Computed values

| compound | case | theory | remark | relative stacking energy, referenced to AbBcA BaAcB [meV per unit cell] | potential step ΔV (upper minus lower vacuum) [mV] | electron transfer between the layers (positive when the upper layer gains electrons) [×10¹² cm⁻²] |
|---|---|---|---|---|---|---|
| bilayer of α-In2Se3-type In2Te3 (fourfold side down) in AbBcA CbBaC stacking | sites lettered from the bottom, anions in capitals | r2SCAN+rVV10 | not checked against measurements; rough, as the gap is nearly or fully closed; a layer's own planes slip at some shifts, so it may keep its form only by symmetry | -0.57 | -1870.4 | -2.89 |